Simulation summary

TaReSi (P-62m)
functional: DFT-r2SCAN
bulk modulus B: 276 GPa

Cu2MgSiTeSe3 (Pmn2_1)
functional: r²SCAN+rVV10
density ρ: 4.91 g/cm3
formation energy ΔE_cp relative to the most competing phases: 61 meV/atom
E_coh: 3.71 eV/atom

Mn2Au5 (C2/m)
functional: DFT-r2SCAN
density ρ: 15.41 g/cm3
formation energy ΔE_cp relative to the most competing phases: 7 meV/atom
E_coh: 3.62 eV/atom
electronic DOS g(E_F): 0.25 per eV per atom

SrHg7Zn8S16 (P1), (01-1) surface
functional: DFT-r2SCAN
remark: perhaps lowered by a distortion
surface energy σ: 0.36 J/m^2

Ba7VO2(O2)7 (Cm)
functional: PBE0
enthalpy of formation: -1.92 eV/atom

Ni3In (Pm-3m), (221) surface
functional: DFT-r2SCAN
electron work function: 4.39 eV

Li3UO4 (I4/mmm), neutral vacancy on the O sublattice, oxygen chemical potential at its upper limit
functional: r²SCAN+U
defect formation enthalpy ΔH_f: 5.84 eV

Hf4N5 (C2/m)
functional: DFT-r2SCAN
volume: 12.7 A^3/atom

La24ScTi7O48 (Cm)
functional: r²SCAN+U
density ρ: 5.76 g/cm3
formation energy ΔE_cp relative to the most competing phases: 73 meV/atom

AgCuIn2Se4 (I-4)
functional: r²SCAN+rVV10
G-modulus: 17 GPa
Young's modulus: 47 GPa

Ca4Zr3NbV8O32 (I-42m)
functional: DFT-HSE06
computed E_gap: 1.28 eV

Y8NbPd7Bi8 (F-43m)
functional: DFT-r2SCAN
volume: 25.5 A^3/atom

CuHf15O32 (P1), (10-1) surface
functional: DFT-r2SCAN
remark: may be polar
surface energy σ: 1.47 J/m^2

In17Al18BiP36 (Pm)
functional: r²SCANh
computed E_gap: 1.21 eV

LiSb3O8 (P21/c)
functional: DFT-r2SCAN
net magnetic moment μ: 0.00 μB/atom

Sr2F5 (Ibam)
functional: DFT-r2SCAN
G-modulus: 39 GPa
Young's modulus: 99 GPa